DFT results

formula  space group  theory  shear modulus [GPa]  Young's modulus of elasticity [GPa]  Poisson's ratio  density [g/cc]  bulk modulus [GPa]  universal anisotropic index  measured
LiBiF6  R-3  r2SCAN  18.9  43.0  0.14  5.18  18.1  1.2  -
cubic MgNTi3  Pm-3m  r2SCAN  85.7  216  0.26  4.14  149  0.02  -
C24H16Cl2Cu2N2O2  P-1  r2SCAN+rVV10  6.3  17.1  0.35  1.96  18.0  8.8  -
ZnMn3Fe8O16  R3m  r2SCAN+U  67.0  178  0.33  5.02  175  0.52  -
cubic AgMgPdSn  F-43m  r2SCAN  26.9  74.0  0.38  8.32  99.4  6.0  -
tetragonal AlO6PtTa  P4_2nm  r2SCAN  111  289  0.31  8.77  247  1.8  -
Y2MnIr3  R-3m  r2SCAN  73.8  193  0.31  12.6  170  0.44  -
orthorhombic Ga5Rh6Y  Cmmm  r2SCAN  53.1  145  0.37  10.1  184  2.6  -
ScNiZn2  Cmcm  r2SCAN  32.0  87.3  0.37  6.46  108  3.4  -
orthorhombic AlAs2Li3  Ibam  r2SCAN  18.3  47.0  0.28  3.07  35.7  2.6  AlAs2Li3 (orthorhombic, Ibca): density 3.048 g/cm³ (calculated from lattice parameters, X-ray)
tetragonal Cu3Ge4MgSr2  P-4m2  r2SCAN  38.6  98.0  0.27  5.80  70.3  0.19  -
orthorhombic BaO5Si2  Pnma  r2SCAN  11.7  31.9  0.36  3.59  37.3  21  density 3.7 g/cm³ (orthorhombic, 298 K)